| formula | system | functional | remark | result |
|---|---|---|---|---|
| an As dangling bond (backed by one As, one Ga and one In) near the interface of Al2O3 on As-terminated In0.5Ga0.5As(001) | 1.3 Å into the In0.5Ga0.5As from interface 1, the upper As-terminated (001) face of In0.5Ga0.5As against Al2O3, total charge 0, reaction: As-H + NH3 → As-NH2 + H2 | r2SCAN + transition-state theory with a kT/h prefactor | one path at one site in one model; may include a change elsewhere in the stack; not checked against measurements | log10 of the ZPE-corrected forward rate constant in s⁻¹ at 125 °C -12.7; log10 of the ZPE-corrected forward rate constant in s⁻¹ at 400 °C -2.0; log10 k_−1 (k_−1 in s⁻¹, reverse step, ZPE-corrected) at 125 °C -0.9; log10 k_−1 (k_−1 in s⁻¹, reverse step, ZPE-corrected) at 400 °C 5.0 |
| an O vacancy near the interface of SiO2 on Si0.5Ge0.5(001) strained to Si | 5.7 Å into the amorphous SiO2 from interface 1, total charge 0, reaction: Si-Si + H2 → Si-H + H-Si | HSE06 + transition-state theory with a kT/h prefactor | one path at one site in one model; the reactants have a lower arrangement; not checked against measurements | log10 of the ZPE-corrected forward rate constant in s⁻¹ at 125 °C -8.3; log10 of the ZPE-corrected forward rate constant in s⁻¹ at 400 °C 0.6 |
| threefold-coordinated Si atom bonded to two N and one O, close to the Si4O5N2/Si(001) interface | 1.9 Å into the amorphous Si4O5N2 from interface 1, total charge 0, reaction: Si-F + H2O → Si-OH + HF | RPBE + transition-state theory with a kT/h prefactor | one path at one site in one model; not checked against measurements | log10 of the ZPE-corrected forward rate constant in s⁻¹ at 125 °C -12.5; log10 of the ZPE-corrected forward rate constant in s⁻¹ at 400 °C -1.9; log10 k_−1 (k_−1 in s⁻¹, reverse step, ZPE-corrected) at 125 °C -9.5; log10 k_−1 (k_−1 in s⁻¹, reverse step, ZPE-corrected) at 400 °C -0.1 |
| an O vacancy near the interface of SiO2 on the polar faces of 4H-SiC | 3.5 Å into the amorphous SiO2 from interface 1, the Si face, (0001), of 4H-SiC against SiO2, total charge +1, reaction: Si-H-Si → Si-Si + H on a nearby anion | HSE06 + transition-state theory with a kT/h prefactor | one path at one site in one model; not checked against measurements | log10 of the ZPE-corrected forward rate constant in s⁻¹ at 125 °C -18.6; log10 of the ZPE-corrected forward rate constant in s⁻¹ at 400 °C -5.5 |
| a Si dangling bond (backed by one Ge, one O and one Si) near the interface of HfO2/SiO2 on Si0.75Ge0.25(001) strained to Si | 0.6 Å into the Si0.75Ge0.25 from interface 1, the upper (001) face of Si0.75Ge0.25 against SiO2, total charge 0, reaction: Si• + H2O → Si-OH + H | r2SCAN + transition-state theory with a kT/h prefactor | one path at one site in one model; the released atom ends up bonded, not free; an end point may not be fully relaxed; the path dips below its start; not checked against measurements | log10 of the ZPE-corrected forward rate constant in s⁻¹ at 125 °C 11.0; log10 of the ZPE-corrected forward rate constant in s⁻¹ at 400 °C 12.0 |
| O vacancy near the SiO2/Si0.75Ge0.25(001) interface, with Si0.75Ge0.25 strained to Si | 0.1 Å into the amorphous SiO2 from interface 1, total charge +1, reaction: Si-H-Si → Si-Si + H on a nearby anion | HISS + transition-state theory with a kT/h prefactor | one path at one site in one model; more than one step, with one saddle converged; not checked against measurements | log10 of the ZPE-corrected forward rate constant in s⁻¹ at 125 °C -12.0; log10 of the ZPE-corrected forward rate constant in s⁻¹ at 400 °C -1.6; log10 k_−1 (k_−1 in s⁻¹, reverse step, ZPE-corrected) at 125 °C -0.7; log10 k_−1 (k_−1 in s⁻¹, reverse step, ZPE-corrected) at 400 °C 5.1 |
| O monovacancy near the interface of ZnO(11-20) capped with amorphous Al2O3 | 5.5 Å into the ZnO from interface 1, total charge +2, reaction: H in the O vacancy + H on a nearby anion → the vacancy + H2 | HISS + transition-state theory with a kT/h prefactor | one path at one site in one model; the reactants have a lower arrangement; not checked against measurements | log10 of the ZPE-corrected forward rate constant in s⁻¹ at 125 °C -2.1; log10 of the ZPE-corrected forward rate constant in s⁻¹ at 400 °C 4.3 |
| •Ga≡As3 defect near the HfO2/GaAs(110) interface | 1.0 Å into the GaAs from interface 2, the lower (110) face of GaAs against HfO2, total charge 0, reaction: Ga• + HCl → Ga-Cl + H | HISS + transition-state theory with a kT/h prefactor | one path at one site in one model; the released atom ends up bonded, not free; an end point may not be fully relaxed; not checked against measurements | log10 of the ZPE-corrected forward rate constant in s⁻¹ at 125 °C 8.3; log10 of the ZPE-corrected forward rate constant in s⁻¹ at 400 °C 10.4; log10 k_−1 (k_−1 in s⁻¹, reverse step, ZPE-corrected) at 125 °C -6.1; log10 k_−1 (k_−1 in s⁻¹, reverse step, ZPE-corrected) at 400 °C 1.9 |